According to r2SCAN+rVV10, a surface Ru atom (bonded to 6 Al and 4 Ru, and to N of the adsorbate; 0.2 Å above the adsorbate-free surface's top heavy atom) beside intact adsorbed N2 on RuAl(110) (clean surface) (coverage 1.00 × 10¹⁴ cm⁻²) has a minimum bond distance r_min(Ru–Al) of 2.58 Å, a maximum Ru–Al bond length of 2.69 Å, a minimum Ru–Ru bond length of 3.02 Å, a longest Ru–Ru bond of 3.08 Å and a r(Ru_surf–N_ads) of 1.97 Å.